When Ra$_3$SiO (Pnma) is calculated with HSE06, the formation energy is -1.05 eV per atom.

When titanium tantalum carbide (Ti$_3$TaC$_2$) (R$\bar{3}$m) is calculated with r2SCAN, the formation energy is -0.69 eV per atom.

When Lu2Ni2Hg (Cmmm) is calculated with r2SCAN, the formation energy is -0.50 eV per atom.

When magnesium scandium nitride (MgSc$_5$N$_6$) (C2/m) is calculated with r2SCAN, the formation energy is -1.86 eV per atom.

When MgXe$_7$I$_8$F$_{56}$ (C2/m) is calculated with r²SCAN+rVV10, the formation energy is -1.52 eV per atom.

When Cu$_2$SnSeS$_2$ (Imm2) is calculated with PBEsol, the formation energy is -0.33 eV per atom.

We ran PBEsol on Sc4HfN4 (I4/m) and found that its formation energy is -1.84 eV per atom.

We ran r2SCAN on titanium nickel silicide (TiNi$_{15}$Si$_{24}$) (P3m1) and found that its formation energy is -0.34 eV per atom.

We ran r2SCAN on intermetallic Mn$_3$Co$_4$Ga (I4/mmm) and found that its formation energy is -0.14 eV per atom.

When strontium copper germanide (SrCu$_9$Ge$_4$) (I4/mcm) is calculated with r2SCAN, the formation energy is -0.17 eV per atom.

When Tl2Mg(CO3)2 (R-3m) is calculated with r²SCAN+rVV10, the formation energy is -1.70 eV per atom.

We ran r2SCAN on potassium technetium nitride (K$_3$TcN$_3$) (P2$_1$/c) and found that its formation energy is -0.39 eV per atom.

When intermetallic Sc$_2$ZrAg (Fm$\bar{3}$m) is calculated with r2SCAN, the formation energy is 0.05 eV per atom.

We ran HSE06+D3 on TiTe$_7$S$_{16}$ (R$\bar{3}$m) and found that its formation energy is -0.06 eV per atom.

We ran r²SCAN+rVV10 on AuLa$_4$Te$_3$ (Pm-3m, #221) and found that its formation energy is -1.54 eV per atom.

We ran HSE06 on zinc manganese iron oxide (ZnMnFe$_4$O$_8$) (F$\bar{4}$3m) and found that its formation energy is -1.78 eV per atom.

When CrGeO$_4$ (I4$_1$md) is calculated with r2SCAN, the formation energy is -1.98 eV per atom.

We ran HSE06 on strontium lead zirconium oxide (SrPb$_{15}$Zr$_{16}$O$_{48}$) (Imm2) and found that its formation energy is -2.59 eV per atom.

We ran r2SCAN on intermetallic ScTaRu$_2$ (Fm$\bar{3}$m) and found that its formation energy is -0.68 eV per atom.

When calcium platinum silicide (CaPtSi) (P2$_1$3) is calculated with r2SCAN, the formation energy is -1.07 eV per atom.

When BiIn$_2$AsS$_6$ (P2$_1$) is calculated with r²SCAN+rVV10, the formation energy is -0.51 eV per atom.

We ran r2SCAN on ruthenium silver silicide (Ru$_{16}$AgSi$_{15}$) (Fm$\bar{3}$m) and found that its formation energy is -0.57 eV per atom.

We ran r²SCAN+rVV10 on CePdBi (F-43m) and found that its formation energy is -1.00 eV per atom.

We ran r2SCAN on vanadium nitride (V$_{54}$N) (P4/mmm) (no spin) and found that its formation energy is -0.06 eV per atom.

We ran HSE06 on Ge$_3$Sb$_2$O$_9$ (P6$_3$/m) and found that its formation energy is -1.55 eV per atom.

We ran HSE06 on Sr6PbO8 (Fm-3m) and found that its formation energy is -2.42 eV per atom.

When MoAlSi (P3212) is calculated with r2SCAN, the formation energy is -0.41 eV per atom.

When titanium nitride (Ti$_{16}$N) (P$\bar{3}$m1) (no spin) is calculated with r2SCAN, the formation energy is -0.24 eV per atom.

When Sc2V3O8 (C2/m) is calculated with r2SCAN, the formation energy is -3.04 eV per atom.

We ran r²SCAN+D4 on tantalum niobium selenide (Ta$_3$NbSe$_2$) (P4mm) and found that its formation energy is -0.58 eV per atom.

When intermetallic MnAl$_3$ (Pnma) (no spin) is calculated with r2SCAN, the formation energy is -0.07 eV per atom. In experiments on MnAl3 (phase not stated), the formation enthalpy is -15.3 kcal/mol (298 K).

When barium magnesium antimonide (BaMg$_2$Sb$_2$) (P$\bar{3}$m1) is calculated with HSE06, the formation energy is -0.93 eV per atom.